Simulation summary

* c-silicon, (Ni_i + In_Si) complex, total magnetic moment 0 μB for q = +1 and 1 μB for q = 0: DD-r2SCAN (+/0) level relative to the valence band maximum 0.15 eV, (+/0) level's depth below the conduction band minimum 1.00 eV
* C54-type TiSi2(001), clean and reconstructed, after O adsorption at 3.8 nm⁻², 1.57 nm² slab cell: r2SCAN+rVV10 (remark: a rebuilt layer, which a real surface needn't reach; from a provisional projection) mean O-Ti ICOHP for added O bonded to 1 Si and 2 Ti -3.09 eV, mean oxygen–titanium bond order ICOBI for newly added oxygen bonded to 1 silicon and 2 titanium 0.45, average O–Si ICOHP of added O atoms bonded to 1 Si and 2 Ti -7.79 eV, mean ICOBI(O–Si) bond order, added O bonded to 1 Si and 2 Ti 0.70
* hexagonal lanthanum(III) oxide (P-3m1, no. 164), C_La, total magnetic moment 1 μB for q = -2 and 2 μB for q = -3, metastable configuration at q = -3: HSE (remark: it has rearranged away from the named sites; one charge is never the lowest (negative U); the same atoms are lower as another defect; the host itself traps this carrier about as well) (2−/3−) level relative to the valence band maximum 4.91 eV, (2−/3−) level's depth below the conduction band minimum 0.32 eV
* clean (110) surface of molybdenum, band of the Ti-Cl stretch of Cl bonded to Mo and Ti (one mode per cell) at the reacting site after the step TiCl3* → TiCl2* + Cl* (earlier: TiCl4 dissociates at its bond to Cl), 1.1 nm² per periodic cell: GGA-PBEsol (remark: not checked against measurements; the product may have lower forms) IIR per cell (E ⊥ surface) 1.8 km/mol
* bare Cu2O(111), C atom (bonded to 3 F and C; one of 2 alike) of intact adsorbed hexafluoroacetylacetone (enol), coverage 0.81 per nm²: PBEsol ΔSCF on r2SCAN+rVV10 geometries (remark: its lab check passed, but had no case like this; another termination may be more stable; the surface is metastable, as it has a lower form; includes a rearrangement of the slab; at best metastable, as a reacted form is lower; less sure, as electrons probably drifted into a level that the hole pulls down) C 1s core-level binding energy (CLBE, from the surface's pre-adsorption vacuum level, aligned to one measured peak) 296.65 eV
* a free-standing (101) film of 6 cation layers cut from anatase (I41/amd) TiO2, 2×1 cell, bare, doped with 1 Mg for Ti and 1 O vacancy per 39 Å² cell, dopants in the second cation layer: r2SCAN+rVV10 (remark: not checked against measurements) solution energy (taking up rock-salt MgO and giving off rutile TiO2) 1.505 eV per Mg, doping-induced change in the vacuum level difference (dopant-side surface minus opposite surface) -0.37 eV
* baddeleyite-type hafnium dioxide, (Li_i + Sr_Hf) complex, total magnetic moment 0 μB for q = +1 and 1 μB for q = 0: HSE (remark: one charge is never the lowest (negative U); from an extrapolated curve; such values missed their lab check) relaxation energy in charge state +1, from the equilibrium geometry of charge state 0 2.64 eV
* gas-phase dissociative ionization e⁻ + Zr(NMe2)(OH)2 → Zr(OH)2 + NMe2⁺ (rearranged) + 2 e⁻: ωB97M-V//ωB97X-D3(BJ) (remark: not checked against measurements; a ground state's spin is unsure) 0 K thermochemical limit for the reaction 9.80 eV
* α-cristobalite SiO2(101) slab with 4.9 single Si–OH groups per square nanometer of surface, reaction O-Si(SiCl3)Cl2* + H2 → O-SiH(SiCl3)Cl* + HCl (co-reactant's ligand exchange; following O-H* + Si2Cl6 → O-Si(SiCl3)Cl2* + HCl; the grafted Si is bonded to one O of the surface; SiCl3 = trichlorosilyl), A_cell = 1.63 nm²: rev-vdW-DF2//r2SCAN+rVV10 (remark: r2SCAN+rVV10 missed its lab check on barriers) activation energy from the adsorbed state 1.93 eV, energy of the transition state with respect to the infinitely separated reactants 1.85 eV, reverse activation energy relative to the adsorbed products 1.12 eV, overall ΔE‡ including the desorption step (greatest rise from any state to any that follows it) 1.93 eV
* Al diffusion along the (10-13)[1-210] symmetric tilt grain boundary in hcp Ru: r²SCAN (remark: this method missed its lab check) diffusion activation energy along [1-210], including any defect formation 3.02 eV, diffusion activation energy along [30-3-2], including any defect formation 4.66 eV, activation energy in the easiest direction minus the bulk value -1.74 eV, Qgb,min − Q_bulk + E_seg -2.25 eV
* cubic Y2O3 (Ia-3), N on O's site next to Si on Y's site, charge +1, C1 symmetry, local vibrational mode: the 5th highest of 5, mostly of atoms other than the defect's Si and N: r²SCAN (remark: may lie within the host's longitudinal optical band) mode kinetic energy fraction on O at 3.05 Å from the defect's N 0.58, fractional contribution to the mode kinetic energy from an O atom in the neighbourhood of the defect 0.07
* Al(N(CH3)2)(dmap) adsorbed on Al/Cu-terminated η2-CuAl(001) (axes b < c < a), dmap: 1-dimethylamino-2-propoxide: rev-vdW-DF2 net Bader charge of the adsorbate -0.75 e, work-function difference between the surface with and without the adsorbate, one adsorbate per 1.48 nm² -1.62 eV, highest unscaled harmonic adsorbate frequency ω_max 3046 1/cm
* In/β-Mo2N(001) (single adatom, clean surface): transition-state theory on rev-vdW-DF2 (remark: the same calculation in r2SCAN+rVV10 missed its lab check on barriers) site-to-site jump frequency per path along the easiest direction at 25 °C 6700 s⁻¹, site-to-site jump frequency per path along the easiest direction at 100 °C 380000 s⁻¹, site-to-site jump frequency per path along the easiest direction at 250 °C 3.7e+07 s⁻¹, site-to-site jump frequency per path along the easiest direction at 400 °C 4.8e+08 s⁻¹
* amorphous InGaZnO4 (cooled at 3 K/ps), Zn atom (bonded to 5 O at 1.97 to 2.21 Å), defect-free, quenched sample 6: LAK on r2SCAN geometries (remark: such values missed their lab check; a learned potential made the glass) C_Q (e²qQ/h) of ⁶⁷Zn 12.4 MHz
* Ni2Al3 (P-3m1, no. 164), Rh_Al, most stable of the symmetry-inequivalent sites, chemical-potential limits from the pure elements or the onset of spontaneous vacancies, other compounds neglected: optB86b-vdW on r2SCAN geometries (remark: not checked against measurements) solution energy of Rh under Ni-rich conditions, relative to bulk Rh 0.14 eV, solution energy of Rh under Al-rich conditions, relative to bulk Rh 1.17 eV
* otherwise H-covered diamond(111), reaction H2O(g) → OH* + H* (dissociative adsorption) at two neighbouring top atoms (bare C and bare C), 0.88 nm² cell: HSE06-D3(BJ)//r2SCAN+rVV10 (remark: r2SCAN+rVV10 missed its lab check on barriers; a spin crossing wasn't calculated; a structure isn't fully relaxed; its electronic state is in doubt) TS energy vs. separated reactants 0.42 eV
* a-Al2O3 with OH (reconstructed) + 7.2 HCl nm⁻², recoil ejection of HCl from the surface, outward-normal kick to the whole HCl, not covalently bound to the surface, Cl topmost, 1.11 nm² surface cell at 0 K: r2SCAN+rVV10 on r2SCAN geometries (remark: not checked against measurements; a learned potential made the glass) unrelaxed binding energy of HCl (cost of removal as a neutral unit, all atoms fixed) 0.47 eV
* interstitially incorporated H close to where the SiO2 film meets the Si(001) substrate in model 2, interface 2, 7.0 Å deep in Si, 2 bonded Si neighbours when charged +1, 1 when charged -1: TASK (remark: one site in one model; its depth differs with its charge; the same calculation in HSE06 missed its lab check) +1/-1 CTL with respect to the VBM of Si 0.62 eV
* gas-phase ion-pair formation e⁻ + AlCl2(NMe2) → AlCl2⁻ + NMe2⁺ (rearranged) + e⁻: B2GP-PLYP-D3(BJ)//ωB97X-D3(BJ) (remark: not checked against measurements) 0 K thermochemical limit for the reaction 7.50 eV
* bare AlN(10-10) surface, ordered monolayer of the thiol C2H6S (R-SH → RS* + H*, R = ethyl, H* on a surface anion), coverage 3.24 molecules nm⁻², 1 per surface cell: rev-vdW-DF2 (remark: this kind of calculation missed its lab check; such changes were mostly too negative) change in work function after coating, taken as the vacuum-level step with band bending neglected -0.89 eV
* amorphous oxide of Ga and Zn in the atomic ratio 5:1, Ga atom (bonded to 4 O; 3.30 Å from the defect) at an O vacancy holding two H (charge +2; as one H on metal and a hydroxyl; the missing O was bonded to 2 Ga and 1 Zn; nearest metals Ga at 1.8 Å, Ga at 2.1 Å, Zn at 2.5 Å, Ga at 2.9 Å and Ga at 3.1 Å): LAK on r2SCAN geometries (remark: such values missed their lab check; a learned potential made the glass; the sign means little, as η is near 1) NQCC C_Q for Ga-71 19.9 MHz
* tetragonal PbTiO3 (P4mm), interstitial Ag: DD-RSH-CAM (remark: a lower state may be missing; less sure for a partly filled d or f shell; this method missed its lab check) (3+/+) level relative to the valence band maximum 0.64 eV, (3+/+) level's depth below the conduction band minimum 3.22 eV
* a-InGaZnO (In:Ga:Zn = 3:1:2), O atom (neighbours Zn at 2.01 Å (which has 4 O), In at 2.09 Å (5 O), In at 2.14 Å (6 O)), non-defective cell, melt-quench realization 7, spectrum broadened by 1 eV, photon energies calibrated using the experimental ZnO peak: LAK with a full core hole on r2SCAN geometries (remark: not checked against measurements; a learned potential made the glass) X-ray absorption cross-section σ at O K-edge peak 1 of 3 1.00 Mb, X-ray absorption cross-section σ at the 2nd of 3 O K-edge peaks 0.81 Mb, peak absorption cross section σ_peak at the oxygen K edge (3rd peak out of 3) 0.45 Mb
* ruthenium monosilicide (Pm-3m, no. 221), vacancy-assisted germanium migration, Si-site species + V_Si pair, chemical-potential range cut off by elemental precipitation or spontaneous vacancies, stability against other compounds not imposed: optB86b-vdW on r2SCAN geometries (remark: the same calculation in r2SCAN missed its lab check; diffusion in real samples may be far faster) Q with thermal equilibrium vacancies (Ru-rich limit) 1.71 eV, Q with thermal equilibrium vacancies (Si-rich limit) 2.32 eV
* a regular In-O bond near the interface of Al2O3 on cation-terminated In0.5Ga0.5As(001), 0.5 Å into the amorphous Al2O3 from interface 1, the upper cation-terminated (001) face of In0.5Ga0.5As against Al2O3, total charge 0, reaction: In-O + H2O → In-OH + H-O: r2SCAN+rVV10 (remark: one path at one site in one model; not checked against measurements) initial-state energy relative to the isolated neutral site and gas-phase H2O 0.12 eV, transition-state energy, ETS, with the bare neutral site and H2O in the gas phase as the energy zero 0.59 eV
* rutile germanium oxide (P42/mnm, no. 136), Fe_Ge, charge 0, spin 1, about D2h symmetry, nucleus: O with 1 Fe at 1.88 Å and 2 Ge at 1.89 Å, 1.88 Å from the atom with the most spin, mean of 2 alike: HSE ¹⁷O A-tensor eigenvalue of smallest magnitude 1.26 MHz, principal component of A(¹⁷O) with the second-largest magnitude -6.37 MHz, ¹⁷O principal hyperfine coupling constant (largest in magnitude) 8.21 MHz, A_iso^core(¹⁷O) 0.59 MHz
* hafnium monocarbide (Fm-3m, no. 225), Ir_i: RPBE on r2SCAN geometries (remark: not checked against measurements; it pushes an atom of C off its site) heat of solution of Ir from bulk iridium 7.68 eV
* the aqueous cleavage of the Si-Si bond of SiH(SiH3)2-SiH3 (a cluster model of silicon) by HF, 4 further explicit waters, etchant at 1 mol/L, associative path: r2SCAN-D4/SMD//B3LYP-D4 (remark: this method missed its lab check) largest free energy barrier at 25 °C measured from the reactants or any preceding minimum 120.1 kJ mol⁻¹, log10 k (Eyring, per bond, k in s⁻¹, 25 °C, 1 M etchant) -8.3
* perovskite BaTiO3 with 1 Ta for Ti and 1 N for O in 8 formula units, lowest arrangement found, stress-free, space group Cm, pseudocubic axes a ≤ b ≤ c: PBEsol on r2SCAN+rVV10 geometries (remark: this method missed its lab check) aa component of the electronic dielectric tensor 5.99, bb component of the electronic dielectric tensor 5.99, ε∞ (E ∥ c) 6.13
* reaction Al(C2H5)2(Cp)* → Al(C2H5)(Cp)* + C2H5* on Al-terminated NiAl(100): rev-vdW-DF2 (remark: this method puts whole depositions too far uphill; an adsorbate's ring lies on the surface, and has nearly left its metal) reaction energy at infinite separation of the adsorbed species -0.33 eV
* [GaBr2(H2O)4]+ in water, octahedral, S = 0: ωB97M-V/SMD//B3LYP-D4 with no outer waters HOMO eigenvalue -9.798 eV, energy of the lowest unoccupied molecular orbital (which may be diffuse) 0.130 eV, Gibbs energy of solvation in a continuum solvent -417.9 kJ mol⁻¹, molecular dipole moment referenced to the center of mass 19.93 D
* zirconium orthosilicate (I41/amd, no. 141), Ru_Si: HSE (remark: less sure for a partly filled d or f shell; a charge may not be stable; the carriers may be the host's own; the host's gap may be too narrow) (3−/4−) level relative to the valence band maximum 6.25 eV, (3−/4−) level's depth below the conduction band minimum 0.21 eV